DFT results

Within r2SCAN, Ca₃Cl₂Cu₂O₄ (I4/mmm) is found to have a shear modulus of 46.7 GPa, a Young's modulus of elasticity of 115 GPa, a Poisson ratio (ν) of 0.23, a density of 4.00 g/cm3, a B of 48.0 GPa and an elastic anisotropy index Aᵁ of 2.7.
CuBSe2 (Pna21) was studied in r²SCAN shifted to the HSE06 gap, where its RI at 589 nm (along a) equals 3.01, its refractive index nb at 589 nm equals 2.93 and its index of refraction along c at a wavelength of 589 nm equals 3.04.